DFT results

MACE-MPA-0+D3(BJ) (machine-learned potential) run on monoclinic As₂SSe₂ (Cm, monoclinic) finished: enthalpy of formation = -0.1 eV per atom
PBE run on In2AsO5 (P-1) finished: enthalpy of formation = -1.4 eV per atom
PBE+rVV10L run on rhombohedral scandium aluminate (ScAlO₃) (R3c, rhombohedral) finished: enthalpy of formation = -3.3 eV per atom
PBEsol run on rhombohedral sodium tantalum oxide Na₂Ta₄O₁₁ (R3̄c, rhombohedral) finished: enthalpy of formation = -2.8 eV per atom
PET-OMAD-S (machine-learned potential) run on trigonal ordered CdSe₀.₅Te₀.₅ (P3m1, trigonal) finished: enthalpy of formation = -0.5 eV per atom
PBEsol run on tetragonal ordered Hf₀.₅Ti₀.₅N (P4/mmm, tetragonal) finished: enthalpy of formation = -1.9 eV per atom
PW91 run on cubic barium calcium tin oxide BaCaSn₂O₆ (Fm3̄m, cubic) finished: enthalpy of formation = -2.2 eV per atom
PBE run on monoclinic tungsten niobium carbide W₂NbC₃ (Cm, monoclinic) (remark: doubtful: it includes the strain energy of another functional's geometry) finished: enthalpy of formation = -0.2 eV per atom
PBEsol run on monoclinic indium gallium aluminum arsenide InGa₂AlAs₄ (Cm, monoclinic) (remark: doubtful: it includes the strain energy of another functional's geometry) finished: enthalpy of formation = -0.3 eV per atom
PBE run on ε-Cu₃Sn (Pmmn, orthorhombic) (remark: doubtful: it includes the strain energy of another functional's geometry) finished: enthalpy of formation = 0.1 eV per atom [measured: formation enthalpy -32.8 kJ/mol (orthorhombic Cu3Ti type)]
PET-OMat-S (machine-learned potential) run on orthorhombic ordered Ge₁.₅Si₁.₅N₄ (Imm2, orthorhombic) finished: enthalpy of formation = -0.5 eV per atom
r2SCAN+rVV10 run on tetragonal V₂CO₂ (I4̄m2, tetragonal) (remark: doubtful: it includes the strain energy of another functional's geometry) finished: enthalpy of formation = -1.5 eV per atom